Simulation summary

AM05 run on NiB in Cmcm, +2.25% shear strain between [100] and [010] finished: density of electronic states g(E) within roughly 0.2 eV on either side of the Fermi level = 0.291 states/eV per atom, average electron speed at the Fermi level = 4.435 10⁵ m/s
PBEsol run on CoB in Pnma, no. 62, strained +1.5% in shear between [001] and [010] finished: density of electronic states g(E) within roughly 0.2 eV on either side of the Fermi level = 0.196 states/eV per atom, strain energy Es = 1.171 meV atom⁻¹, tangential stress = 3.307 GPa
LDA run on Rh3CuAl4 in P4/mmm, no. 123 finished: density of electronic states g(E) within roughly 0.2 eV on either side of the Fermi level = 0.231 states/eV per atom
optB88-vdW run on Zr3V3N4 in R32, no. 155 finished: density of electronic states g(E) within roughly 0.2 eV on either side of the Fermi level = 0.617 states/eV per atom
r2SCAN run on VIr2Zn in P4/mmm, no. 123 finished: density of electronic states g(E) within roughly 0.2 eV on either side of the Fermi level = 0.721 states/eV per atom, average electron speed at the Fermi level = 5.060 10⁵ m/s
LDA run on V2CSb in P6_3/mmc, no. 194 finished: density of electronic states g(E) within roughly 0.2 eV on either side of the Fermi level = 1.015 states/eV per atom
r²SCAN+SOC run on Mo2Ru3Cu2Rh in Amm2 finished: density of electronic states g(E) within roughly 0.2 eV on either side of the Fermi level = 0.679 states/eV per atom
r²SCAN+D3(BJ)-ATM+SOC run on Hf3ZrCN3 in P4/mmm, no. 123 finished: density of electronic states g(E) within roughly 0.2 eV on either side of the Fermi level = 0.272 states/eV per atom
r²SCAN+D3(BJ) run on La6LuScO2 in Fm-3m, +1% biaxial strain in the (001) plane finished: density of electronic states g(E) within roughly 0.2 eV on either side of the Fermi level = 0.825 states/eV per atom, strain energy Es = 1.603 meV atom⁻¹, average in-plane stress (tensile positive) = 0.956 GPa
AM05 run on ScHf2N3 in Immm finished: density of electronic states g(E) within roughly 0.2 eV on either side of the Fermi level = 0.248 states/eV per atom
HISS run on CsCl-type PdAl, ε_biax = -1.2% in the (001) plane finished: density of electronic states g(E) within roughly 0.2 eV on either side of the Fermi level = 0.243 states/eV per atom, average electron speed at the Fermi level = 13.46 10⁵ m/s
PBEsol+SOC run on La2Rh6BC in Fm-3m, no. 225 finished: density of electronic states g(E) within roughly 0.2 eV on either side of the Fermi level = 0.536 states/eV per atom
WC run on AlRuGa in Cmcm, no. 63 (remark: doubtful: the average over energy may be far from the value at the Fermi level itself, and can even change the other way) finished: density of electronic states g(E) within roughly 0.2 eV on either side of the Fermi level = 0.227 states/eV per atom
LDA run on TaAlCo4 in F-43m, no. 216 finished: density of electronic states g(E) within roughly 0.2 eV on either side of the Fermi level = 1.226 states/eV per atom
mBEEF run on NiSe2 in P-3m1, +2.4% biaxial strain in the (0001) plane, other dimensions held finished: density of electronic states g(E) within roughly 0.2 eV on either side of the Fermi level = 0.453 states/eV per atom, average electron speed at the Fermi level = 4.474 10⁵ m/s
vdW-DF2 run on Na2IrNi in R3m, no. 160 finished: density of electronic states g(E) within roughly 0.2 eV on either side of the Fermi level = 1.003 states/eV per atom, average electron speed at the Fermi level = 1.606 10⁵ m/s, DOS spin polarization near EF = -66.18 %, maximum site-projected spin moment = 0.537 μB